DFT results

According to DFT (r2SCAN), Sn at the (11-21)[1-100] symmetric tilt grain boundary in hcp Ru (most stable site, one solute atom per 0.84 nm²) has a distance from the Sn solute to the nearest Ru atom of 2.60 Å, an atoms-in-molecules (AIM) charge of the Sn solute atom of 0.61 e and a V_Vor(Sn solute) of 14.8 Å3.

At the r2SCAN+rVV10//rev-vdW-DF2 level, the reaction CH2CHCH* + O* → CH2CHC* + OH* on Rh(111) (remark: not checked against measurements; the slab's lower magnetic state isn't used) shows a reaction energy E_rxn, non-interacting separate adsorbates of 0.00 eV.

At the binary-encounter-Bethe (BEB) theory on Hartree-Fock orbitals with an ωB97M-V threshold level, gaseous TMCTS (name: 2,4,6,8-tetramethylcyclotetrasiloxane) (remark: not checked against measurements) shows a total cross section for ionization by electron impact at 12 eV of 0.222 Å², a total cross section for ionization by electron impact at 15 eV of 1.68 Å², a total cross section for ionization by electron impact at 20 eV of 7.55 Å², a total cross section for ionization by electron impact at 30 eV of 16.9 Å², a total cross section for ionization by electron impact at 50 eV of 25.1 Å² and a total cross section for ionization by electron impact at 70 eV of 27.3 Å².

At the a collision-limit estimate on r2SCAN-D4//PBE0-D3(BJ) level, the gas-phase reaction GaH2I → GaH2 + I (remark: not checked against measurements) shows a log10 of the upper limit to the high-pressure-limit rate constant (s⁻¹) at 200 °C of -18.6, a log10 of the upper limit to the high-pressure-limit rate constant (s⁻¹) at 300 °C of -12.5 and a log10 of the upper limit to the high-pressure-limit rate constant (s⁻¹) at 400 °C of -8.3.

At the PBEsol on HSE06 geometries level, Sb on Si's site next to Zn on Si's site in diamond cubic Si [Fd-3m] (charge 0, spin 1/2, about Cs symmetry, nucleus: Si with 1 Zn at 2.32 Å and 3 Si at 2.33 to 2.34 Å, 4.01 Å from the atom with the most spin) (remark: probably depends on the cell's size; rough, as it's sensitive to the k-mesh; the isotropic part lacks core polarization) shows an isotropic hyperfine constant a(²⁹Si) of 5.25 MHz and a silicon-29 dipolar hyperfine coupling constant (A∥ − A_iso)/2 of -1.23 MHz.

At the a collision-limit estimate on PBE0-D3(BJ) level, the gas-phase reaction TiCl → Ti + Cl (remark: not checked against measurements; a ground state's spin is unsure) shows a log10 of the upper limit to the high-pressure-limit rate constant (s⁻¹) at 200 °C of -35.9, a log10 of the upper limit to the high-pressure-limit rate constant (s⁻¹) at 300 °C of -27.1 and a log10 of the upper limit to the high-pressure-limit rate constant (s⁻¹) at 400 °C of -20.8.

At the r2SCAN+rVV10 level, Mo(110)-supported Ag4 cluster (lowest-energy geometry found, no chemical reaction with the support) (remark: this method missed its lab check) shows a binding energy per atom relative to isolated adatoms (positive = bound) of 0.15 eV, a ΔE for detaching one adatom to infinite separation on the surface of 0.26 eV, an E_form per atom (vs. bulk metal) of -0.05 eV, a cluster binding energy per atom with respect to atoms in vacuum (> 0 if bound) of 3.22 eV and an energy cost of dividing into two surface-bound clusters with 2 and 2 atoms of 0.35 eV.

At the rev-vdW-DF2 level, adsorbed NO on Si-terminated C54-TiSi2(111) (remark: this method missed its lab check) shows an E_ads (negative if bound) of -2.67 eV and a ΔE_f (vs. NH3(g), H2O(g), H2(g)) of 1.55 eV.